Calculated properties

Q: What does PBEsol give for the FeNi3GaGe3(11-1) surface (Pm, no. 6)?
A: The surface energy is 1.50 J/m².

Q: What does PBEsol+DMFT at 600 K with a fixed double counting give for NbMnC (P4/nmm, no. 129) (double counting: fixed, bands: pbesol, kelvin: 600)?
A: The relative DMFT spectral weight of the magnetic ions at the poorer gap edge (taken as 0 for no gap or a gap set by a wide band) is 0.00 %.

Q: What does r2SCAN+U+rVV10 give for Bi2FePdO6 (P-1, no. 2)?
A: The ΔHf is -1.21 eV per atom.

Task: estimate the HSE06 result for La3TiO6 (Cmc2_1, no. 36).
Answer: computed VBM–CBM gap 1.61 eV